Computed values

Within r2SCAN, a neutral missing O atom (VO) (4-fold site) in orthorhombic cesium uranate (Cs2UO4) (Cmmm, orthorhombic) (28-atom simulation cell) is found to have a calculated widest gap near the Fermi level of 1.673 eV and a calculated gap between filled and empty levels of 0.000 eV.
Within HSE06, Pb2CdTe3 (P-3m1) is found to have a calculated widest gap near the Fermi level of 0.530 eV and a calculated gap between filled and empty levels of 0.530 eV.
A neutral missing As atom (VAs) (site 1 of 2) in monoclinic lithium monoarsenide (LiAs) (P2_1/c, monoclinic) (32-atom simulation cell) was studied in HSE06, where its calculated widest gap near the Fermi level equals 0.487 eV and its calculated gap between filled and empty levels equals 0.000 eV.
monoclinic In4Al2NP5 (Pm, monoclinic) was studied in HSE06, where its calculated widest gap near the Fermi level equals 0.471 eV and its calculated gap between filled and empty levels equals 0.471 eV.
Within HSE12, a neutral missing Se atom (VSe) (site 7 of 9) in triclinic Ta2Se9 (P-1, triclinic) (44-atom simulation cell) is found to have a calculated widest gap near the Fermi level of 1.569 eV and a calculated gap between filled and empty levels of 1.569 eV.
Within HSE12, I substituting for Te in Al2Se2Te (I41md) (1 in 8) is found to have a calculated widest gap near the Fermi level of 2.029 eV, a calculated gap between filled and empty levels of 1.098 eV, a net spin moment of the cell of 1 μB and a largest spin moment on one atom of 0.121 μB.
S substituting for O in a sheet of NiO2 (1 in 24) was studied in AM05, where its calculated widest gap near the Fermi level equals 1.086 eV and its calculated gap between filled and empty levels equals 1.086 eV.
A neutral Pb vacancy in MgPb2S2Se (I4/mmm) (30-atom cell) was studied in HSE06, where its calculated widest gap near the Fermi level equals 1.738 eV and its calculated gap between filled and empty levels equals 0.000 eV.
Within DD-PBE0, a Zn-on-Tl substitution (ZnTl) (6-fold site) in monoclinic Cs2Tl3Br5 (C2/m, monoclinic) (1 out of 9) is found to have a calculated widest gap near the Fermi level of 2.963 eV, a calculated gap between filled and empty levels of 1.690 eV, a net spin moment of the cell of 1 μB and a largest spin moment on one atom of 0.091 μB.
A neutral missing Te atom (VTe) (site 4 of 5) in monoclinic MgHg3ZnTe5 (Cm, monoclinic) (30-atom simulation cell) was studied in HSE06, where its calculated widest gap near the Fermi level equals 0.698 eV and its calculated gap between filled and empty levels equals 0.698 eV.
Within HSE06, orthorhombic Y2Sc3InN6 (Pmm2, orthorhombic) is found to have a calculated widest gap near the Fermi level of 1.495 eV and a calculated gap between filled and empty levels of 1.495 eV.
A Sb-on-S substitution (SbS) (next to 3 Cd and 1 Mg) in trigonal MgCdSSe (P3m1, trigonal) (1 out of 8) was studied in HSE06, where its calculated widest gap near the Fermi level equals 1.061 eV, its calculated gap between filled and empty levels equals 0.000 eV, its net spin moment of the cell equals 1 μB and its largest spin moment on one atom equals 0.438 μB.
Within DD-r2SCANH, monoclinic CoVO4 (C2/m, monoclinic) is found to have a calculated widest gap near the Fermi level of 2.892 eV and a calculated gap between filled and empty levels of 2.892 eV.
trigonal CaMn2I6 (P-31m, trigonal) was studied in DD-PBE0, where its calculated widest gap near the Fermi level equals 3.879 eV, its calculated gap between filled and empty levels equals 3.879 eV and its largest spin moment on one atom equals 4.531 μB.
Within HSE12s, a neutral missing Ca atom (VCa) in orthorhombic Na3Ca2TaO6 (Fddd, orthorhombic) (24-atom simulation cell) is found to have a calculated widest gap near the Fermi level of 3.247 eV, a calculated gap between filled and empty levels of 1.966 eV, a net spin moment of the cell of 2 μB and a largest spin moment on one atom of 0.720 μB.
Within LC-ωPBE, monoclinic K2RuBr6 (C2/m, monoclinic) (remark: doubtful) is found to have a calculated widest gap near the Fermi level of 7.025 eV.